Sc$_6$FeTe$_2$ (scandium iron telluride) in P$\bar{6}$2m by r2SCAN => bulk modulus B 71 GPa
Ho-Mn-Al compound HoMnAl in Imma by r2SCAN => bulk modulus B 72 GPa
Ge$_3$Sb$_4$O$_{12}$ in I$\bar{4}$3d by r2SCAN => bulk modulus B 36 GPa
Ca3Al2O6 in I4/mmm by r2SCAN+rVV10 => bulk modulus B 153 GPa
Sc-Pt-Cu compound ScPtCu$_2$ in I4/mmm by r2SCAN => bulk modulus B 152 GPa
Y$_2$CSe in R$\bar{3}$m by r2SCAN => bulk modulus B 103 GPa
Na$_4$Cu$_3$GaO$_8$ (sodium copper gallium oxide) in C2/m by r2SCAN+U => bulk modulus B 86 GPa
RbGa7 in R-3m by r2SCAN => bulk modulus B 46 GPa
Nb-Mo-Al-Sn compound Nb$_3$Mo$_3$AlSn in R3 by r2SCAN => bulk modulus B 199 GPa
La-Ni-In compound La$_2$Ni$_2$In in P4/mbm by r2SCAN => bulk modulus B 67 GPa
La$_2$MgMnO$_6$ (lanthanum magnesium manganese oxide) in P2$_1$/c by r2SCAN+U => bulk modulus B 157 GPa
Cu-Al compound Cu$_{13}$Al$_3$ in Amm2 by r2SCAN => bulk modulus B 152 GPa